Calculated properties

CuMgSSe (P3m1)
functional: LDA
atomic volume: 20.6 Å3/atom

ordered Sr₀.₅Ca₀.₅TaO₃ (I-42m)
functional: WC
electronic density of states near the Fermi level (within about 0.2 eV): 0.273 states/eV per atom

TiTa₂C₃ (P-3m1), -2.4% uniaxial strain along [0001]
functional: PBE
a-axis lattice constant: 3.159 Å
unit-cell parameter c: 7.479 Å
density: 11.45 g/cm^3
⟨dNN⟩: 2.203 Å
shortest Ti–X distance (X in the first shell): 2.193 Å
largest Ti–ligand distance in the first coordination shell: 2.193 Å

SiO2 (P6222), -1.5% biaxial strain in the (11-20) plane
functional: PBE
a-axis lattice constant: 5.094 Å
unit-cell parameter c: 5.529 Å
density: 2.374 g/cm^3
⟨dNN⟩: 1.626 Å
shortest O–X distance (X in the first shell): 1.625 Å
largest O–ligand distance in the first coordination shell: 1.630 Å
experiment: unstrained SiO2 (β-quartz, P6222): a = 4.997, c = 5.455 Å, density 2.53 g/cm³